Task: estimate the r²SCAN result for IrTaO4 (I41md).
Answer: powder d 35.8 pm/V, largest d with pump and harmonic polarised alike 42.5 pm/V and Miller ratio 0.114 pm/V

Q: What does r2SCAN+rVV10 give for Cu2CdGeTe2Se2 (Fmm2) (at 300 K)?
A: The median free path (heat carriers) is 99 nm, the median speed (heat carriers) is 1.9 km/s and the median lifetime (heat carriers) is 46 ps.

Q: What does r²SCAN give for Si2(CN2)N2 (Aea2)?
A: The bulk modulus is 108 GPa.

Task: estimate the HSE06+SOC result for conduction electrons in ordered Ba₀.₅Sr₀.₅ZrO₃ (Cmmm).
Answer: Seebeck coefficient at 300 K (doping 1e+18 per cm³) -459 μV/K, Seebeck coefficient at 300 K (doping 1e+19 per cm³) -268 μV/K, Seebeck coefficient at 300 K (doping 1e+20 per cm³) -120 μV/K and Seebeck coefficient at 300 K (doping 1e+21 per cm³) -42 μV/K

Task: estimate the PBEsol+SOC result for B33 HfNi (Cmcm).
Answer: superconducting temperature at other mu star (0.10) 0.30 K and superconducting temperature at other mu star (0.16) 0.00 K

Task: estimate the r²SCAN result for Ba₃Ga₂N₄ (Pnna) (600 K).
Answer: lattice thermal conductivity 1.3 W/(m K), isotopically pure lattice thermal conductivity 1.3 W/(m K), lattice thermal conductivity in 100 nm grains 1.2 W/(m K), lattice thermal diffusivity 0.60 mm²/s, isochoric heat capacity 2.17 MJ/(m³ K) and heat capacity weighted anharmonic linewidth percent of frequency 5.5

Q: What does r2SCAN and r2SCAN+rVV10 give for barium trisulfide (P-42₁m)?
A: The static dielectric constant is 11.1.

Q: What does r²SCAN give for hafnium oxyphosphate (Cmce) (600 K)?
A: The cubic forces at classical thermal displacements percent of harmonic is 17, the four phonon percent of heat carrying phonons scattering is 19 and the tunnelling percent of conductivity is 18.

Q: What does r²SCAN give for LiAlAs2O7 (C2) (at 300 K)?
A: The median free path (heat carriers) is 17 nm, the median speed (heat carriers) is 3.4 km/s and the median lifetime (heat carriers) is 4.8 ps.

Q: What does r²SCAN give for ordered Mg₀.₅Zn₀.₅O (I-42d)?
A: The nearest neighbours (Mg–O) is 1.96 Å and the nearest neighbours (Zn–O) is 1.98 Å.

Q: What does r²SCAN give for LiBa2ReN4 (P21/m) (remark: without LO-TO splitting)?
A: The highest zone-center phonon is 974 cm⁻¹.

Q: What does r2SCAN+SOC give for electrons in Rb2MgH4 (Pnma)?
A: The Seebeck coefficient at 900 K (doping 1e+18 per cm³) is -690 μV/K, the Seebeck coefficient at 900 K (doping 1e+19 per cm³) is -491 μV/K, the Seebeck coefficient at 900 K (doping 1e+20 per cm³) is -294 μV/K and the Seebeck coefficient at 900 K (doping 1e+21 per cm³) is -112 μV/K.

Q: What does r²SCAN give for SrLaTa₂O₃N₃ (P1)?
A: The refractive indices for light polarised (at θ = 90° from z and φ = 129° from x) is 2.466, the refractive indices for light polarised (at θ = 53° from z and φ = 39° from x) is 2.747 and the refractive indices for light polarised (at θ = 37° from z and φ = −141° from x) is 2.809.

Task: estimate the r2SCAN+U+rVV10 result for beta-titanium(III) bromide.
Answer: rms displacement at 298 K (Ti, c) 0.117 Å, rms displacement at 298 K (Ti, perpendicular to c) 0.149 Å, rms displacement at 298 K (Br, c) 0.139 Å and rms displacement at 298 K (Br, perpendicular to c) 0.167 Å

Q: What does r2SCAN+SOC give for conduction electrons in YAgF₄ (P4/mmm)?
A: The Seebeck coefficient at 300 K (doping 1e+18 per cm³) is -423 μV/K, the Seebeck coefficient at 300 K (doping 1e+19 per cm³) is -230 μV/K and the Seebeck coefficient at 300 K (doping 1e+20 per cm³) is -78 μV/K.

Task: estimate the r2SCAN+rVV10 result for Ba₃NBr₃ (C2/m) (remark: has imaginary modes; without LO-TO splitting).
Answer: highest zone-center phonon 455 cm⁻¹